Computed values

r2SCAN+rVV10 predicts that In2Se5 (Cc, no. 9) has an exfoliation energy of 21.2 meV/Å², an exfoliation energy of 96 meV/atom, a layer ionisation energy of 5.58 eV and a layer electron affinity of 3.66 eV. r2SCAN+rVV10 gives Pd2AuF11 (Ibam) an exfoliation energy of 10.8 meV/Å², an exfoliation energy of 32 meV/atom, a layer ionisation energy of 9.68 eV and a layer electron affinity of 8.50 eV. r2SCAN+rVV10 gives SnSe2 (stannic selenide) (P63mc, no. 186) an exfoliation energy of 17.1 meV/Å², an exfoliation energy of 72 meV/atom and a layer ionisation energy of 6.33 eV. r2SCAN+rVV10 gives GaRhSe3 (P21/m) an exfoliation energy of 18.4 meV/Å², an exfoliation energy of 44 meV/atom, a layer ionisation energy of 5.80 eV and a layer electron affinity of 4.74 eV. r2SCAN+rVV10 gives SnSbSe3 (P21/m) an exfoliation energy of 20.6 meV/Å², an exfoliation energy of 57 meV/atom, an exfoliation energy from a better stacking of 21.1 meV/Å², a layer states at Fermi level of 0.47 per eV per atom and a layer work function of 5.22 eV. r2SCAN+rVV10 predicts that C16H14K2N6O5 (C2) has an exfoliation energy of 12.8 meV/Å², an exfoliation energy of 8 meV/atom, a layer ionisation energy of 5.42 eV and a layer electron affinity of 1.99 eV. r2SCAN+rVV10 gives In2ScBiS6 (P21/m, no. 11) an exfoliation energy of 60.5 meV/Å², an exfoliation energy of 148 meV/atom and an exfoliation energy without relaxing the layer of 95.1 meV/Å². r2SCAN+rVV10 gives AgBr2Cl5 (P1, no. 1) an exfoliation energy of 16.7 meV/Å², an exfoliation energy of 81 meV/atom, a layer step in vacuum level of 0.47 eV and a layer thickness between outermost nuclei of 5.12 Å. r2SCAN+rVV10 gives TaTl2KBr8 (P-1, no. 2) an exfoliation energy of 12.3 meV/Å², an exfoliation energy of 77 meV/atom and a layer ionisation energy of 6.34 eV. r2SCAN+rVV10 predicts that CuGeO3 (copper metagermanate) (C2/m, no. 12) has an exfoliation energy of 28.2 meV/Å², an exfoliation energy of 47 meV/atom, a layer ionisation energy of 7.17 eV and a layer electron affinity of 5.58 eV. r2SCAN+rVV10 predicts that SrLiSeBr (R-3m, no. 166) has an exfoliation energy of 11.0 meV/Å², an exfoliation energy of 23 meV/atom, a layer ionisation energy of 6.88 eV and a layer electron affinity of 2.98 eV. r2SCAN+rVV10 gives Nb2PTe2 (R-3m, no. 166) an exfoliation energy of 21.9 meV/Å², an exfoliation energy of 51 meV/atom, an exfoliation energy from a better stacking of 24.8 meV/Å², a layer states at Fermi level of 0.40 per eV per atom and a layer work function of 4.64 eV. r2SCAN+rVV10 predicts that PdSrBa3 (Pmn21, no. 31) has an exfoliation energy of 42.8 meV/Å², an exfoliation energy of 282 meV/atom, a layer states at Fermi level of 0.65 per eV per atom, a layer work function of 2.46 eV and a layer net moment of 0.32 μB per formula unit. r2SCAN+rVV10 gives C7H14ClN10O6Sm (P-1, no. 2) (remark: 4f levels left out) an exfoliation energy of 33.6 meV/Å², an exfoliation energy of 38 meV/atom, an exfoliation energy without relaxing the layer of 44.3 meV/Å² and a layer ionisation energy of 6.00 eV. r2SCAN+rVV10 predicts that GaZnBa2 (R3m, no. 160) has an exfoliation energy of 34.7 meV/Å², an exfoliation energy of 155 meV/atom, a layer states at Fermi level of 0.84 per eV per atom, a layer work function of 2.48 eV and a layer net moment of 0.54 μB per formula unit. r2SCAN+rVV10 predicts that C3H2CuN7 (P21/c, no. 14) has an exfoliation energy of 54.9 meV/Å², an exfoliation energy of 68 meV/atom, a layer ionisation energy of 3.48 eV and a layer electron affinity of 1.49 eV. r2SCAN+rVV10 predicts that HfS2 (hafnium(IV) sulfide) (P-3m1, no. 164) has an exfoliation energy of 17.8 meV/Å², an exfoliation energy of 68 meV/atom and a layer ionisation energy of 6.70 eV. r2SCAN+U+rVV10 predicts that V2Te2O7F2 (P-1, no. 2) has an exfoliation energy of 45.0 meV/Å², an exfoliation energy of 120 meV/atom and a layer ionisation energy of 6.18 eV. r2SCAN+rVV10 gives Sr3Cu2O4Br2 (I4/mmm) an exfoliation energy of 19.7 meV/Å², an exfoliation energy of 28 meV/atom, a layer ionisation energy of 6.04 eV and a layer electron affinity of 5.68 eV. r2SCAN+rVV10 predicts that Ir2Se2BrCl (Pmm2, no. 25) has an exfoliation energy of 18.9 meV/Å², an exfoliation energy of 56 meV/atom, a layer step in vacuum level of 0.37 eV and a layer thickness between outermost nuclei of 5.58 Å. r2SCAN+rVV10 predicts that SiSe (silicon monoselenide) (C2, no. 5) has an exfoliation energy of 13.7 meV/Å², an exfoliation energy of 57 meV/atom, a layer ionisation energy of 4.46 eV and a layer electron affinity of 3.99 eV. r2SCAN+rVV10 gives In3SeBr7 (P3m1, no. 156) an exfoliation energy of 12.7 meV/Å², an exfoliation energy of 60 meV/atom, a layer step in vacuum level of 0.02 eV, a layer thickness between outermost nuclei of 3.20 Å and a layer strain when freed of 0.0 %. r2SCAN+rVV10 gives IrSr2Ge (R3m, no. 160) an exfoliation energy of 45.0 meV/Å², an exfoliation energy of 178 meV/atom, a layer states at Fermi level of 0.89 per eV per atom, a layer work function of 2.90 eV and a layer net moment of 0.30 μB per formula unit. r2SCAN+rVV10 gives CoTeS (P3m1, no. 156) an exfoliation energy of 33.1 meV/Å², an exfoliation energy of 116 meV/atom, a layer states at Fermi level of 0.36 per eV per atom, a layer step in vacuum level of 1.34 eV and a layer thickness between outermost nuclei of 2.85 Å.